DFT results

| Compound | Symmetry | System | Method | Result |
|---|---|---|---|---|
| La2Si2O7(31-1) surface | C2/m, #12 | terminated by Si over LaO | DFT-r2SCAN | surface relaxation Δz of the outer Si atoms (relative to the slab center, outward positive) -1.09 Å |
| AlYSi2(10-11) surface | P-3m1, #164 | terminated by Si over Al | DFT-r2SCAN | surface relaxation Δz of the outer Si atoms (relative to the slab center, outward positive) -0.19 Å |
| Cu2GdSi2(101) surface | I4/mmm, #139 | terminated by half a plane of Gd over Cu | DFT-r2SCAN | surface relaxation Δz of the outer Gd atoms (relative to the slab center, outward positive) -0.25 Å |
| CoAuF6 | P-1 | (-212) surface, ending in half a plane of F over half a plane of F and F | r²SCAN+U+rVV10 | surface relaxation Δz of the outer F atoms (relative to the slab center, outward positive) 0.09 Å |
| L21 SnVCo2(110) surface | - | terminated by SnVCo2 over SnVCo2 | DFT-r2SCAN | surface relaxation Δz of the outer Co atoms (relative to the slab center, outward positive) -0.14 Å; surface relaxation Δz of the outer V atoms (relative to the slab center, outward positive) -0.16 Å; surface relaxation Δz of the outer Sn atoms (relative to the slab center, outward positive) 0.32 Å |
| YOF(201) surface | Pnma, #62 | terminated by OF over O | DFT-r2SCAN | surface relaxation Δz of the outer F atoms (relative to the slab center, outward positive) 0.05 Å; surface relaxation Δz of the outer O atoms (relative to the slab center, outward positive) -0.09 Å |
| Bi3InS6 | Cmc21 | (110) surface, ending in S over Bi | r²SCAN+rVV10 | surface relaxation Δz of the outer S atoms (relative to the slab center, outward positive) -0.14 Å |
| SmTiO3 | Pnma | (010) surface, ending in half a plane of SmO over O | r²SCAN+U | surface relaxation Δz of the outer Sm atoms (relative to the slab center, outward positive) -0.31 Å; surface relaxation Δz of the outer O atoms (relative to the slab center, outward positive) -0.11 Å |
| tetragonal MoSrO4(001) surface | - | terminated by 2 O over SrMo | DFT-r2SCAN | surface relaxation Δz of the outer O atoms (relative to the slab center, outward positive) -0.07 Å |
| Sn2MgF6(001) surface | P2_1/c, #14 | terminated by Sn over F | DFT-r2SCAN | surface relaxation Δz of the outer Sn atoms (relative to the slab center, outward positive) -0.48 Å |
| La5P4Se(011) surface | Immm, #71 | terminated by half a plane of Se over La | r²SCAN+rVV10 | surface relaxation Δz of the outer Se atoms (relative to the slab center, outward positive) 0.06 Å |
| Ir2CuO6(001) surface | P4_2/mnm, #136 | terminated by half a plane of CuO2 over IrO2 | DFT-r2SCAN | surface relaxation Δz of the outer O atoms (relative to the slab center, outward positive) -0.11 Å; surface relaxation Δz of the outer Cu atoms (relative to the slab center, outward positive) -0.14 Å |
| Os2NdSi2(103) surface | I4/mmm, #139 | terminated by Os over Si | DFT-r2SCAN | surface relaxation Δz of the outer Os atoms (relative to the slab center, outward positive) -0.16 Å |
| Pd3LaS4(110) surface | Pm-3n, #223 | terminated by half a plane of PdS2 over Pd | DFT-r2SCAN | surface relaxation Δz of the outer Pd atoms (relative to the slab center, outward positive) -0.39 Å; surface relaxation Δz of the outer S atoms (relative to the slab center, outward positive) -0.13 Å |
| SnGe2Si | I-42d | (110) surface, ending in Ge over SnSi | DFT-r2SCAN | surface relaxation Δz of the outer Ge atoms (relative to the slab center, outward positive) 0.36 Å |
| Bi2Se3 | C2/m | (40-1) surface, ending in Se over Bi, Se, Bi and Se | r²SCAN+rVV10 | surface relaxation Δz of the outer Se atoms (relative to the slab center, outward positive) -0.48 Å |
| NbSr2O3N(001) surface | Cmcm, #63 | terminated by half a plane of ON over Sr2NbO2 | DFT-r2SCAN | surface relaxation Δz of the outer N atoms (relative to the slab center, outward positive) -0.25 Å; surface relaxation Δz of the outer O atoms (relative to the slab center, outward positive) -0.38 Å |
| ScPS4(010) surface | P-1, #2 | terminated by S over S and P | r²SCAN+rVV10 | surface relaxation Δz of the outer S atoms (relative to the slab center, outward positive) 0.01 Å |
| V4SiC2(100) surface | Cmcm, #63 | terminated by V4SiC2 over V4SiC2 | DFT-r2SCAN | surface relaxation Δz of the outer Si atoms (relative to the slab center, outward positive) 0.27 Å; surface relaxation Δz of the outer C atoms (relative to the slab center, outward positive) -0.06 Å |
| GaMnTi2(100) surface | P4/mmm, #123 | terminated by half a plane of Ti over MnGa | DFT-r2SCAN | surface relaxation Δz of the outer Ti atoms (relative to the slab center, outward positive) -0.22 Å |
| Ta2Mg2O7(100) surface | P-1, #2 | terminated by Mg over O | DFT-r2SCAN | surface relaxation Δz of the outer Mg atoms (relative to the slab center, outward positive) -0.79 Å |
| AlPtTm(100) surface | Pnma, #62 | terminated by Tm over Al | DFT-r2SCAN | surface relaxation Δz of the outer Tm atoms (relative to the slab center, outward positive) -0.22 Å |
| CaLiSb(210) surface | Pnma, #62 | terminated by Sb over Ca | DFT-r2SCAN | surface relaxation Δz of the outer Sb atoms (relative to the slab center, outward positive) -0.03 Å |
| Rh6La2B(111) surface | Fm-3m, #225 | terminated by LaRh3 over B | DFT-r2SCAN | surface relaxation Δz of the outer La atoms (relative to the slab center, outward positive) 0.24 Å; surface relaxation Δz of the outer Rh atoms (relative to the slab center, outward positive) -0.13 Å |